DFT results

amorphous gallium zinc oxide with an atomic Ga:Zn ratio of 2:1, Zn atom (bonded to 6 O; 3.92 Å from the defect) at an O vacancy with one H 2.5 Å away (charge -1; as H on metal; the missing O was bonded to 2 Ga and 2 Zn; the metals nearest to the vacant site are Zn at 1.6 Å, Ga at 2.1 Å, Ga at 2.2 Å, Zn at 2.4 Å and Ga at 3.6 Å) by HSE06 on r2SCAN geometries (remark: such values missed their lab check; a learned potential made the glass; metals trap two of the electrons) => C_Q(⁶⁷Zn) 6.3 MHz
O dangling bond (backed by three Hf) with added H near the interface of amorphous HfO2 on monolayer WS2, 1.9 Å into the a-HfO2 from interface 1 by HSE06+D3(BJ) (remark: one site in one model; a lower structure may be missing; not checked against measurements) => binding energy (positive if bound) relative to interstitial H 5.6 Å into the amorphous HfO2 (Fermi level at the VBM of monolayer WS2) 0.14 eV, binding energy (positive if bound) relative to interstitial H 5.6 Å into the amorphous HfO2 (Fermi level at mid-gap of monolayer WS2) 0.14 eV, binding energy (positive if bound) relative to interstitial H 5.6 Å into the amorphous HfO2 (Fermi level at the CBM of monolayer WS2) 0.14 eV
molybdenum phosphide (MoP) in P-6m2, #187, freestanding [2-1-10]-oriented nanowire, 1.91 nm in diameter,, 64 atoms/cell, cell formula Mo32P32 by RPBE on rescaled r2SCAN geometries (remark: this method missed its lab check on elements' work functions) => electron work function 4.35 eV
amorphous Ga-Zn oxide (Ga:Zn = 1:2), O atom (neighbours Ga at 1.80 Å (which has 4 O), Zn at 1.90 Å (4 O), Zn at 1.98 Å (4 O); 3.23 Å from the defect) at an O vacancy holding one H (charge +1; as H on metal; the missing O was bonded to 2 Ga and 1 Zn; nearest metals Ga at 2.1 Å, Zn at 2.3 Å, Ga at 2.4 Å, Ga at 3.0 Å and Zn at 3.2 Å) by HSE06 on r2SCAN geometries (remark: such values missed their lab check; a learned potential made the glass; includes a lasting rearrangement of the glass) => ¹⁷O quadrupolar coupling constant C_Q 3.56 MHz, EFG tensor asymmetry 0.54
wurtzite InN in P63mc, Pb on In's site by r2SCAN with HSE06 band edges (remark: a further charge may be stable; this method missed its lab check) => highest stable charge q 1 e, lowest stable net charge 0.00 e
the reaction CH2NH* → CH2* + NH* on Al/Ru-terminated RuAl(110) by harmonic transition-state theory on RPBE//rev-vdW-DF2 => log10 of the rate constant of the forward reaction in s⁻¹ at 200 °C 1.2, log10 of the rate constant of the forward reaction in s⁻¹ at 300 °C 3.4, log10 of the rate constant of the forward reaction in s⁻¹ at 400 °C 4.9, log10 of the backward rate constant in site⁻¹ s⁻¹ at 300 °C and unit coverages -0.6, log10 of the reaction probability per incident gas molecule at 300 °C -5.4
amorphous 5:1:6 indium-gallium-zinc oxide, O atom (bonded to 1 In and 2 Zn; 2.79 Å from the defect) at an O vacancy (charge +2; the missing O was bonded to 3 In and 1 Ga; nearest metals In at 2.4 Å, In at 2.5 Å, Ga at 2.6 Å, In at 2.8 Å and Zn at 3.4 Å) by LAK on r2SCAN geometries (remark: such values missed their lab check; a learned potential made the glass) => ¹⁷O quadrupolar coupling constant C_Q 3.83 MHz
SiH4* + Cl* → SiH3* + HCl* on Si-terminated Mo3Si(110) with a Cl precoverage of 8.9 per nm², surface cell area 1.35 nm² by rev-vdW-DF2 (remark: not checked against measurements; the layer rearranges into a higher form than its reference, and a lower one may exist) => reaction energy with each species adsorbed separately 0.45 eV
galena (lead sulfide) in Fm-3m, #225, Ge at the S position (Ge_S) by HSE06 (remark: a lower state may be missing; a further charge may be stable; this method missed its lab check) => lowest stable net charge -2 e
tantalum arsenide (TaAs) in I4_1md, #109, freestanding 2.34 nm thick membrane with (001) surface orientation, made, 16 atomic layers thick, inequivalent surfaces, Ta termination on top by RPBE on rescaled r2SCAN geometries (remark: this method missed its lab check on elements' work functions; the relaxation wasn't fully converged) => work function Φ averaged over both faces 4.46 eV
α-Al2O3 (1-102) surface without adsorbates, etch step (*Cl)2(*O)2AlCl → the surface without it + AlCl3(g) (AlCl3 leaving; once the site has reacted with 3 HCl), 1.22 nm² surface cell by RPBE//r2SCAN+rVV10 (remark: not checked against measurements; other bonds change too) => ΔE_rxn (to separated products) 1.29 eV
gallium on the aluminum site near the interface of a-Al2O3 on a-In3GaZn2O8, 4-coordinated site (all O) in amorphous Al2O3, 1.7 Å away from interface 1 by HISS (remark: one site in one model; shallow levels aren't counted) => stable charge state q for any E_F in the a-In3GaZn2O8 gap 0.00 e
parallel-plate capacitor of wurtzite-type Al0.67Sc0.33N(0001) with both Pt(111) plates grounded, 8 cation planes thick, ordered alloy with zigzag chains of the rarer cation, fcc Pt strained to fit the film, single domain, with In in place of all the outermost cations at its top interface, polarized away from the top interface by r2SCAN+rVV10 (remark: not checked against measurements; an interface reacted) => n-type Schottky barrier shift at the top interface with respect to the stoichiometric case 0.65 eV
amorphous indium gallium oxide with an atomic In:Ga ratio of 1:5, Ga atom (with a share of the trapped electrons; neighbours O at 1.88, 1.89 and 1.96 Å; nearest metal Ga at 2.41 Å; 2.7 Å from the defect) at interstitial H (charge -1; as a hydroxyl; nearest metals Ga at 2.3 Å, Ga at 2.5 Å, Ga at 2.6 Å, Ga at 2.7 Å and Ga at 2.7 Å) by LAK on r2SCAN geometries (remark: such values missed their lab check; a learned potential made the glass; metals trap two of the electrons, and in HSE06 such forms are almost never as stable as charge +1; includes a lasting rearrangement of the glass) => nuclear quadrupole coupling constant C_Q of ⁷¹Ga -32.0 MHz, EFG tensor asymmetry 0.24
gas-phase protolysis Mo(N(CH3)2)4 + (CH3)3CNH2 → Mo((CH3)3CNH)(N(CH3)2)3 + HN(CH3)2 by r2SCAN-D4//ωB97X-D3(BJ) (remark: the same calculation in ωB97M-V missed its lab check on transition metals' reaction enthalpies) => heat of reaction ΔH at 298 K 6.2 kJ/mol
Ta2AlC in P6_3/mmc, #194, Li diffusion by exchange with a vacancy, substitutional on the Al site, paired with V_Al by optB86b-vdW on r2SCAN geometries (remark: not checked against measurements; activation energies built on it missed their lab check) => in-plane migration barrier, (001) plane 0.81 eV, maximum saddle-point energy of the dopant-moving jumps, with the lowest dopant–vacancy pair as zero 0.81 eV
a 5-atom Ni cluster on bare RuO2(110), lowest flat-lying form by PBEsol (remark: the slab's magnetism may be an artefact) => minimum intra-cluster Ni-Ni bond length 2.25 Å, shortest distance to a surface O atom 1.83 Å, net Bader charge of the cluster 1.93 e, net Hirshfeld spin moment of the cluster 3.8 μ_B, binding energy of the cluster to the surface, relative to the free cluster in the same frozen geometry (positive if bound) 10.03 eV
zinc oxide (ZnO), Re at the Zn position (Re_Zn), charge +3, spin 1, about C3v symmetry, nucleus: O with 4 Zn at 1.93 to 1.99 Å, 3.99 Å from the atom with the most spin, mean of 6 alike by r2SCAN on HSE06 geometries => C_Q(¹⁷O) -0.35 MHz, integrated spin magnetization in the atom's Voronoi volume 0.003 electrons
Ga7AlAs8 in F-43m, #216, Si at the Ga position (Si_Ga), ordered alloy, Wyckoff position 4a, coordinated by 4 As at an average distance of 2.46 Å by HSE06 + a hydrogenic model with r2SCAN's band mass (remark: spin-orbit coupling matters here, and is left out; this method missed its lab check) => (+/0) CTL above the VBM 1.48 eV, (+/0) CTL below the CBM 0.00 eV
OH-terminated α-cristobalite SiO2(101) with 4.9 single Si-OH groups per nm², band of the symmetric C-H stretch of CH3 bonded to Al (one mode per cell) at the reacting site after the step O-SiMe3* + AlMe2(OiPr) → O-AlMe(OiPr)* + SiMe4 (earlier: SiMe3(NMe2) binds at O-H and loses NMe2 as HNMe2), cell area 1.6 nm² by rev-vdW-DF2 (remark: not checked against measurements; the product may have lower forms) => I_IR per cell (E ⊥ surface) 2.5 km/mol
aqueous conversion of [TeO2(C2H4NO2)(OH)3]²⁻ (octahedral, singlet, ligand bound by 1 amine N) to [TeO3(C2H4NO2)(OH)]²⁻ (trigonal bipyramidal, singlet, ligand bound by 1 amine N), balanced by liquid water; ligand, in any protonation state: glycinate by ωB97M-V/SMD//B3LYP-D4 with no outer waters (remark: not checked against measurements) => standard Gibbs free energy change at 25 °C 1.2 kJ/mol
GaN in P63mc, Sn on Ga's site at the threading edge (a-type) dislocation, Burgers vector 1/3⟨11-20⟩, line along [0001], glide plane (1-100), core structure: 8 ring, one defect per 10.4 Å of line by HSE06 on r2SCAN geometries (remark: the same calculation in r2SCAN missed its lab check in Si; the clean core has a lower form, which was corrected for) => dislocation binding energy for a Fermi level 0.65 eV above the valence band maximum, positive if attractive 1.16 eV, dislocation binding energy for a Fermi level 2.84 eV above the valence band maximum, positive if attractive 2.87 eV
gallium arsenide (GaAs), H-Si pair (H_i–Si_Ga), charge +1, spin 1/2, about C3v symmetry, nucleus: Ga with 4 As at 2.43 to 2.45 Å, 2.43 Å from the atom with the most spin, mean of 3 alike by HSE06 (remark: this charge is never the stable one; the isotropic part lacks core polarization) => A_iso(⁶⁹Ga) -41.1 MHz, dipolar hyperfine coupling T(⁶⁹Ga) (A∥ = A_iso + 2T) -1.40 MHz
C diffusion along the coincidence interface of Cu(111) with Ta-terminated WC-type TaN(0001), matched at 4:3 surface cells, rotated by 30°, TaN strained by -0.6% and -0.6% by PBEsol (remark: the same calculation in r2SCAN missed its lab check; an idealized interface; some host atoms leave their sites in the lowest form) => barrier to interstitial diffusion of C along [-101] 0.39 eV, barrier to interstitial diffusion of C along [1-21] 0.39 eV